{"compound": "L11 PtCu", "space_group": "R-3m", "method": "DFT-r2SCAN", "unscreened free-carrier plasma energy ħω_p [eV]": 7.17, "lowest principal unscreened plasma frequency [eV]": 5.13, "quasi-static Q_LSPR (−ε1/ε2) at 633 nm": 0.63, "fraction of incident sunlight absorbed by an opaque specimen [%]": 28, "daylight transmittance of a 10 nm film [%]": 25, "mean imaginary dielectric constant ε₂ due to interband transitions at wavelengths of 800 to 2500 nm": 39}
{"compound": "NaSr₂OsO₆", "space_group": "P-1", "method": "DFT-r2SCAN", "volume [Å³/atom]": 13}
{"compound": "CaNi₃CoO₈", "space_group": "R-3m", "method": "r2SCAN+U", "volume dependence of the magnetic moment, ∂ln m/∂ln V": 1.24, "bulk modulus B [GPa]": 93.8}
{"compound": "RbNb2PS10", "space_group": "Pc", "method": "DFT-r2SCAN", "hole band mass in a direction inclined at 10° to [100] [m0]": 1.6, "hole effective mass at 10° from the normal to the ab plane [m0]": 2.8, "hole mass along the b-axis [m0]": 24}
{"compound": "Si₆O₇Cl₁₀", "space_group": "P2₁/m", "method": "DFT-HSE06", "calculated bandgap [eV]": 7.1}
{"compound": "Y₇In", "space_group": "Fm-3m", "method": "DFT-r2SCAN", "volume [Å³/atom]": 31}
{"compound": "Hf₂MnIr", "space_group": "P4/mmm", "method": "DFT-r2SCAN", "intensity reflection coefficient at 450 nm [%]": 54, "intensity reflection coefficient at 550 nm [%]": 48, "intensity reflection coefficient at 633 nm [%]": 48, "intensity reflection coefficient at 650 nm [%]": 48}
{"compound": "Gd₂FeCo₂", "space_group": "Immm", "method": "DFT-r2SCAN", "magnetic moment per atom [Bohr magnetons per atom]": 2.2}